Simulation summary

formula; space group; case; theory; remark; result
GaZn₈Ag₂; C2/m, No. 12; (100) surface plane, 13.4 Å slab; DFT-LDA; -; mean density of states in a window of roughly ±0.2 eV centred on EF 0.313 states/eV per atom
Ga₄CuY₅; P4/mmm, No. 123; (110) surface plane, 4.9 Å slab; HSE06 hybrid DFT; -; mean density of states in a window of roughly ±0.2 eV centred on EF 0.618 states/eV per atom
La8Ge5Sn; I-4; As substituting for Ge (site 1 of 2), 1 in 10; vdW-DF2; -; mean density of states in a window of roughly ±0.4 eV centred on EF 0.660 states/eV per atom
orthorhombic ScGdO₃; -; -; vdW-DF2; -; highest spin moment of any atom 6.758 μ_B
HfBi₂SrSO₅; P1, No. 1; -; BEEF-vdW; doubtful: it includes the strain energy of another functional's geometry; enthalpy of mixing ΔH_mix from the R3 end members SrBi₂HfO₆ and SrBi₂HfS₆ -10.32 meV/atom
Au₅ScY₄; P4/mmm, No. 123; -; DFT (PBEsol); -; lowest q = 0 optical phonon frequency ν_opt (minus sign if imaginary) 34.05 cm⁻¹
InGeTe₃; P-31m, No. 162; freestanding sheet, 2 layers thick; DFT-LDA; -; VBM depth below vacuum 5.4 eV
CuY₂O₄; I4/mmm, No. 139; -; HSE06 hybrid DFT; -; calculated energy gap 0.0 eV
Ga₃N₂P; P3m1, No. 156; -; r2SCAN meta-GGA; -; mean density of states in a window of roughly ±0.2 eV centred on EF 0.057 states/eV per atom
Ni₂PdTi₃; P4/mmm, No. 123; -; DFT (PBEsol); -; "C33 224.3 GPa; C44 70.30 GPa; Hill-averaged Poisson ratio 0.394; longitudinal sound velocity vl (polycrystalline) 5.446 km/s; speed of sound (shear waves, polycrystal) 2.276 km/s; Debye characteristic temperature from elastic data 320.7 K"
CuRhYLa; F-43m, No. 216; -; HSE06 hybrid DFT; doubtful: it includes the strain energy of another functional's geometry; formation energy from the elements -0.5 eV atom⁻¹
Zn₄Hg₂SeTe₅; P3m1, No. 156; Au on the Zn site (Au_Zn) (site 1 of 4), on 1 of 12 sublattice sites; HSE06 hybrid DFT; -; substitution energy 1.7 eV
Ag₇MgAu₄Pt₄; R3m, No. 160; -; r2SCAN meta-GGA; -; "density 14.64 g/cm3; average nearest-neighbor distance 2.813 Å; cell length a 5.710 Å; c-axis lattice parameter 28.30 Å; Ag–neighbour distance averaged over the 12 closest atoms 2.869 Å; Mg–neighbour distance averaged over the 12 closest atoms 2.852 Å"
Nb₃Se₂; I4/mmm, No. 139; freestanding sheet, 2 layers thick; DFT-LDA; -; work function φ 4.2 eV
MoTi₃C₄; C2/m, No. 12; -; DFT (PBEsol); -; B0 294 GPa
GaPSSe₃; P1, No. 1; -; B1WC; -; "calculated widest DOS gap near the Fermi level EF 2.705 eV; calculated energy gap between occupied and unoccupied states 2.705 eV"